{"compound": "amorphous InGaZnO4 cooled from the melt at 270 K/ps", "system": "O atom (bonded to 1 In, 1 Ga and 1 Zn at 1.84 to 2.13 Å) (the higher in coupling of 2 such), defect-free, melt-quenched sample 5", "method": "r2SCAN", "remark": "such values missed their lab check; a learned potential made the glass", "¹⁷O quadrupole coupling constant (C_Q) [MHz]": 5.55, "electric field gradient asymmetry parameter": 0.65}